Calculated properties

- Pb$_{3}$S$_{2}$Se (space group P2$_{1}$/m, monoclinic), (010) facet, 6.0-Å-thick slab: WC electron affinity (EA) 2.97 eV